Calculated properties

Crystal & Symmetry & Case & Theory & Remark & Result & experimental value \\
\hline
Li2Al2SeS3 & Pm & - & SCAN & doubtful: it includes the strain energy of another functional's geometry & mixing energy relative to LiAlS$_2$ and LiAlSe$_2$ in the R3m structure -12.01 meV atom⁻¹ & - \\
CuAl$_3$ & No. 166 & (010) facet, d$_{slab}$ = 5.6 Å & EAM (force field) & - & surface energy σ 1.18 J m-2 & - \\
Al$_4$TaNb$_3$O$_{16}$ & No. 71 & - & r2SCAN & - & mass density 5.527 g/cm³; mean NN distance 1.938 Å; cell parameter a 6.380 Å; b 6.491 Å; c 11.95 Å; average distance d$_{avg}$ from Nb to the 6 nearest atoms 1.980 Å & - \\
InGaAlAs$_3$ & No. 44 & - & PBEsol & - & CBM effective mass 0.04 m₀ & - \\
InTe & Fm-3m & (110) surface, 17.4 Å film & PBEsol & doubtful & DOS within ~0.2 eV of E$_F$ 0.516 states/eV per atom & - \\
Li$_2$F & No. 164 & (11$\bar{2}$0) facet, d$_{slab}$ = 7.2 Å & PBE & - & mean NN distance 1.900 Å; height difference between the highest and lowest nuclei in the film 5.776 Å; shortest interatomic distance 1.840 Å & - \\
Ba$_2$HfZrO$_6$ & No. 123 & $\mathrm{V_{O}}^{0}$ (next to 1 Hf and 1 Zr), 30-atom host supercell & PBE & - & mean radial displacement of the defect's first coordination shell (positive outward) 0.032 Å; max. displacement of host atoms 0.080 Å & - \\
Ti$_2$SeS & No. 187 & - & PBEsol & - & atomic volume 15.3 Å³/atom & - \\
fcc ruthenium & - & (001) facet, d$_{slab}$ = 13.2 Å & PBEsol & - & work function 5.00 eV & Ru (P63/mmc): work function = 5.52 eV ((001) face) \\
marcasite FeS2 & Pnnm & Cl substituting for S, 1 in 16 & MACE-MPA-0 (machine-learned potential) & - & energy of substitution 0.75 eV & - \\
PtTl$_2$ & No. 140 & $\mathrm{Tl_{i}}^{0}$, Tl-rich limit, 24-atom supercell & r2SCAN & doubtful & formation energy E$_f$ 2.30 eV & - \\
Hf$_3$Zr$_2$N$_5$ & No. 166 & $\mathrm{V_{Hf}}^{0}$ (site 1 of 2), relative to the pure elements, supercell of 30 atoms & r2SCAN & doubtful: it includes the strain energy of another functional's geometry & formation energy E$_f$ 2.26 eV & - \\
Li$_2$ZnSnO$_4$ & No. 12 & $\mathrm{Mg_{Li}}$, doped with 25% magnesium & PBE+D3 & - & theoretical max. energy gap near E$_F$ 1.251 eV; theoretical energy gap between occupied and unoccupied states 0.000 eV & - \\
TaMo$_3$N$_4$ & No. 164 & - & PBEsol & - & atomic volume 10.0 Å³/atom & - \\
ZrCuSn$_2$ & No. 129 & (100) facet, d$_{slab}$ = 4.1 Å & vdW-DF-C09 & - & DOS within ~0.2 eV of E$_F$ 0.457 states/eV per atom & - \\
tetragonal zinc orthotitanate & - & $\mathrm{H_{i}}^{0}$, 28-atom host supercell & LDA & doubtful & net spin magnetic moment per cell 0.000 μ_B; highest spin moment of any atom 0.000 μ_B & - \\
HfZrN$_2$ & No. 123 & (110) facet, d$_{slab}$ = 6.9 Å & PBE & - & DOS within ~0.2 eV of E$_F$ 0.370 states/eV per atom & - \\
iron palladium (FePd) & No. 166 & (11$\bar{2}$0) facet, d$_{slab}$ = 9.5 Å & LDA & - & net magnetic moment μ 1.63 μB/atom & - \\
lanthanum tantalate (LaTaO$_4$) & No. 15 & $\mathrm{V_{La}}^{0}$, 24-atom host supercell & vdW-DF-C09 & - & net spin magnetic moment per cell 3 μ_B; highest spin moment of any atom 0.596 μ_B & - \\
HfTaCN & No. 160 & $\mathrm{Hf_{Ta}}^{0}$, 28-atom host supercell & r2SCAN & - & DOS within ~0.4 eV of E$_F$ 0.259 states/eV per atom & - \\
CdZnSSe & R3m & (11-20) surface, 8.1 Å film & HSE06 & - & electron affinity (EA) 3.64 eV & - \\
MgZn$_2$Te$_3$ & No. 156 & (11$\bar{2}$0) facet, d$_{slab}$ = 8.7 Å & SCAN & - & ionization potential 5.63 eV & - \\
In$_3$AlGa$_2$P$_3$As$_3$ & No. 157 & $\mathrm{H_{i}}^{0}$, relative to the pure elements, supercell of 36 atoms & LDA & doubtful: it includes the strain energy of another functional's geometry & formation energy E$_f$ 0.87 eV & - \\
rhombohedral LaFeO3 & R-3c & neutral La vacancy, 30-atom cell, from the pure elements & LDA & doubtful: it includes the strain energy of another functional's geometry & formation energy E$_f$ 9.75 eV & - \\